Simulation summary

formula & space group & system & method & result \\
\hline
Al2SiO4F2 & Pnma & neutral Si vacancy, Si-rich & r2SCAN & ΔE$_f$ 15.68 eV \\
TeZn & #216 & $\mathrm{Te_{Zn}}$ & DD-RSH-CAM & (1-/2-) double acceptor level above the valence band 1.72 eV; (1-/2-) double acceptor level below the conduction band 1.08 eV \\
α-GaN & - & $\mathrm{Ge_{Ga}}$–$\mathrm{Si_{Ga}}$ pair & HSE06 & association energy for ($\mathrm{Ge_{Ga}}$-$\mathrm{Si_{Ga}}$)$^{2+}$ formed from $\mathrm{Ge_{Ga}}^{1+}$ + $\mathrm{Si_{Ga}}^{1+}$ (positive = bound) -0.53 eV \\
BaGa2As2 & P21/c & (121) surface, ending in Ga over Ga and BaGaAs, from the bulk band edges & r2SCAN+rVV10 & ionization energy 4.04 eV \\